First-principles data

Crystal; Case; Functional; Remark; Result
perovskite cell of 8 BaTiO3 units with co-substitution of 1 Ba by Y and 1 Ti by Al; single special quasi-random structure, zero-stress relaxed, space group Cm (No. 8), pseudocubic axes with a ≤ b ≤ c, monodomain, 0 K, constant-strain conditions; r²SCAN+rVV10 with PBEsol's Born charges and ε∞; "this method missed its lab check; seems to include a switch that may be irreversible; the cell is polar, so this may be a frozen ferroelectric's response"; "effective dielectric constant along the b axis over a ±1 MV/cm field range 177; P_ind along b (E = 1 MV/cm, stiffer sense) 7.93 μC cm⁻²; energy storage density at 1 MV/cm along b, in the stiffer direction 3.53 J/cm³; induced polarization ΔP at E = 1 MV/cm in the more polarizable sense of b 23.16 μC cm⁻²; ESD at 1 MV/cm along b (softer bias polarity) 7.23 J/cm³"
perovskite-phase SrHfO3 with 2 erbium substituted for hafnium and 1 oxygen vacancy for every 8 formula units; lowest-energy configuration found, zero stress, space group Pm, pseudocubic axes a ≤ b ≤ c, single-domain response at 0 K and constant strain; DFT (PBEsol); not checked against measurements; "differential permittivity along a averaged over fields from −1 to +1 MV/cm 33.3; electric-field-induced polarisation in the a direction at 1 MV/cm 2.86 μC cm⁻²; energy storage density at 1 MV/cm along the a axis 1.43 J/cm³"
layered perovskite Sr4Ti3O10 (Ruddlesden-Popper type) with Ba occupying 2 of the Sr sites in every 2 formula units; most stable ordering found, relaxed to zero stress, space group I4mm, a ≤ b in the undistorted Ruddlesden-Popper cell, single domain at 0 K, clamped lattice; DFT-LDA; "the same calculation in r2SCAN+rVV10 missed its lab check; functionals disagree on whether it's polar; the cell is polar, so this may be a frozen ferroelectric's response"; "effective dielectric constant along the b axis over a ±1 MV/cm field range 148; induced polarization ΔP along b at E = 1 MV/cm 13.00 μC cm⁻²; ESD at 1 MV/cm along b 5.09 J/cm³"